Calculated properties

## In3Al4P4As3 (R3m), at 6 GPa
HSE06 results
average volume per atom: 22 Å³ per atom

## Mg3ZnCd2S4Se2 (P1)
GW (G₀W₀@r²SCAN) results
calculated direct gap E_g,dir: 3.680 eV

## chalcopyrite ZnGeAs2 (I-42d), at 0.5 GPa
r2SCAN results
bulk modulus B: 73 GPa

## Ag2Cu2TiS4 (I-42m)
PBEsol results
static dielectric constant: 10

## TaTiNb5Pd (Immm), -1.2% uniaxial strain along [100]
r2SCAN results
density of states N(E) averaged over approximately E_F ± 0.2 eV: 1.244 states/eV per atom
strain energy: 0.823 meV/atom
σ (uniaxial, tension positive): -1.450 GPa

## FeCu7 (Fm-3m)
r2SCAN results
remark: not the ground state
density of states N(E) averaged over approximately E_F ± 0.2 eV: 0.827 states/eV per atom
electron spin polarization in an energy window around E_F: -64.41 %
largest single-site spin moment (m_max): 2.986 μB

## Hf4BC3 (Pm-3m)
HSE06 results
density of states N(E) averaged over approximately E_F ± 0.2 eV: 0.197 states/eV per atom

## Fe4CoPdNi2 (I4/mmm)
PET-OMat-S (machine-learned potential) results
polycrystalline shear modulus in the Voigt-Reuss-Hill approximation: 70.33 GPa
E_VRH: 182.4 GPa
stiffness matrix element C11: 180.5 GPa
stiffness matrix element C12: 118.8 GPa
stiffness matrix element C13: 131.2 GPa
stiffness matrix element C33: 241.5 GPa